First-principles data

crystal, space group, system, theory, remark, result, measured
Mg30ZnFeO32, "P4/mmm, #123", at 300 K, r2SCAN+U, -, κ_lat 26 W/(m·K); κL (isotopically pure) 27 W/(m·K); lattice thermal conductivity at a crystallite size of 100 nm 12 W/(m·K); thermal diffusivity due to phonons 7.8 mm²/s; constant-volume volumetric heat capacity ρc_v 3.30 MJ/(m³ K); specific-heat-weighted anharmonic phonon linewidth in percent of frequency 0.92, -
Sb2Te2S, "R-3m, #166", at 300 K, r2SCAN+rVV10, -, κ_lat 1.6 W/(m·K); κL (isotopically pure) 1.6 W/(m·K); lattice thermal conductivity at a crystallite size of 100 nm 1.3 W/(m·K); thermal diffusivity due to phonons 1.2 mm²/s; constant-volume volumetric heat capacity ρc_v 1.35 MJ/(m³ K); specific-heat-weighted anharmonic phonon linewidth in percent of frequency 5.1, -
CdS, "R3m, #160", at 300 K, r2SCAN+rVV10, -, κ_lat 9.2 W/(m·K); κL (isotopically pure) 9.6 W/(m·K); lattice thermal conductivity at a crystallite size of 100 nm 4.7 W/(m·K); thermal diffusivity due to phonons 6.0 mm²/s; constant-volume volumetric heat capacity ρc_v 1.53 MJ/(m³ K); specific-heat-weighted anharmonic phonon linewidth in percent of frequency 0.91, "CdS (P63mc): thermal conductivity 20 W/(m K) (300 K, approximate)"
Ca6N2Te3, R-3c, at 300 K, r2SCAN+rVV10, -, κ_lat 2.6 W/(m·K); κL (isotopically pure) 2.6 W/(m·K); lattice thermal conductivity at a crystallite size of 100 nm 1.9 W/(m·K); thermal diffusivity due to phonons 1.7 mm²/s; constant-volume volumetric heat capacity ρc_v 1.54 MJ/(m³ K); specific-heat-weighted anharmonic phonon linewidth in percent of frequency 2.7, -
BiScO4, P2/c, at 600 K, r²SCAN, -, κ_lat 5.3 W/(m·K); κL (isotopically pure) 5.3 W/(m·K); lattice thermal conductivity at a crystallite size of 100 nm 3.8 W/(m·K); thermal diffusivity due to phonons 1.7 mm²/s; constant-volume volumetric heat capacity ρc_v 3.06 MJ/(m³ K); specific-heat-weighted anharmonic phonon linewidth in percent of frequency 2.9, -
β-NiB4O7, -, at 300 K, r2SCAN+U, -, κ_lat 36 W/(m·K); κL (isotopically pure) 37 W/(m·K); lattice thermal conductivity at a crystallite size of 100 nm 16 W/(m·K); thermal diffusivity due to phonons 13 mm²/s; constant-volume volumetric heat capacity ρc_v 2.76 MJ/(m³ K); specific-heat-weighted anharmonic phonon linewidth in percent of frequency 0.58, -
β-MnS, -, at 300 K, r²SCAN, -, κ_lat 22 W/(m·K); κL (isotopically pure) 22 W/(m·K); lattice thermal conductivity at a crystallite size of 100 nm 7.8 W/(m·K); thermal diffusivity due to phonons 12 mm²/s; constant-volume volumetric heat capacity ρc_v 1.77 MJ/(m³ K); specific-heat-weighted anharmonic phonon linewidth in percent of frequency 1.9, -
BaYGe4N7, "P63mc, #186", at 600 K, r²SCAN, -, lattice thermal conductivity (κl) along [100] 3.4 W/(m·K); lattice thermal conductivity κl in the b direction 3.4 W/(m·K); c-axis lattice thermal conductivity 3.6 W/(m·K), -
ordered CaHf0.5Zr0.5O3, "P21/c, #14", at 600 K, r²SCAN, -, lattice thermal conductivity (κl) along [100] 2.5 W/(m·K); lattice thermal conductivity κl in the b direction 2.2 W/(m·K); c-axis lattice thermal conductivity 2.7 W/(m·K), -
Ca10(PO4)6Te, "P-3, #147", at 300 K, r²SCAN, -, κ_lat 1.2 W/(m·K); κL (isotopically pure) 1.2 W/(m·K); lattice thermal conductivity at a crystallite size of 100 nm 1.2 W/(m·K); thermal diffusivity due to phonons 0.55 mm²/s; constant-volume volumetric heat capacity ρc_v 2.20 MJ/(m³ K); specific-heat-weighted anharmonic phonon linewidth in percent of frequency 3.9, -
Sr2TiIrO6, C2/m, at 300 K, r²SCAN, "metallic, and in good metals electrons carry most of the heat; the lattice part leaves out scattering by electrons, so may be too high", κ_lat 4.5 W/(m·K); κL (isotopically pure) 4.5 W/(m·K); lattice thermal conductivity at a crystallite size of 100 nm 3.9 W/(m·K); thermal diffusivity due to phonons 1.6 mm²/s; constant-volume volumetric heat capacity ρc_v 2.77 MJ/(m³ K); specific-heat-weighted anharmonic phonon linewidth in percent of frequency 2.9, -
MnTaMoO6, P42nm, at 300 K, r2SCAN+U, -, κ_lat 4.6 W/(m·K); κL (isotopically pure) 4.6 W/(m·K); lattice thermal conductivity at a crystallite size of 100 nm 3.4 W/(m·K); thermal diffusivity due to phonons 1.7 mm²/s; constant-volume volumetric heat capacity ρc_v 2.75 MJ/(m³ K); specific-heat-weighted anharmonic phonon linewidth in percent of frequency 3.0, -
K3Cu2O4, "Cmcm, #63", at 600 K, r²SCAN, -, lattice thermal conductivity (κl) along [100] 1.3 W/(m·K); lattice thermal conductivity κl in the b direction 0.84 W/(m·K); c-axis lattice thermal conductivity 2.1 W/(m·K), -
Ce3AgSiS7, P63, at 600 K, r²SCAN, -, lattice thermal conductivity (κl) along [100] 0.79 W/(m·K); lattice thermal conductivity κl in the b direction 0.79 W/(m·K); c-axis lattice thermal conductivity 1.6 W/(m·K), -
MgFeSn2O6, "P1, #1", at 600 K, r2SCAN+U, -, κ_lat 4.3 W/(m·K); κL (isotopically pure) 4.3 W/(m·K); lattice thermal conductivity at a crystallite size of 100 nm 3.1 W/(m·K); thermal diffusivity due to phonons 1.3 mm²/s; constant-volume volumetric heat capacity ρc_v 3.34 MJ/(m³ K); specific-heat-weighted anharmonic phonon linewidth in percent of frequency 3.7, -
clinopyroxene CaNiGe2O6, -, at 300 K, r2SCAN+U, -, κ_lat 5.8 W/(m·K); κL (isotopically pure) 5.8 W/(m·K); lattice thermal conductivity at a crystallite size of 100 nm 4.2 W/(m·K); thermal diffusivity due to phonons 2.2 mm²/s; constant-volume volumetric heat capacity ρc_v 2.62 MJ/(m³ K); specific-heat-weighted anharmonic phonon linewidth in percent of frequency 1.8, -